Simulation summary

ωB97M-V/SMD//B3LYP-D4 predicts that the third transition state in the aqueous cleavage of the Ge-N bond of GeF3-NH2 (a cluster model of the oxidised surface of a nitride of Ge) by H3PO4 (3 further explicit waters, etchant at 1 mol/L, associative path; at this point: Ge-N breaks and 3 H transfers) has a Wiberg bond order (WBO) of the germanium–nitrogen bond to the leaving group of 0.13, a central Ge atomic charge (IAO) of 1.84 e and an IAO atomic charge on the departing N atom of -0.83 e.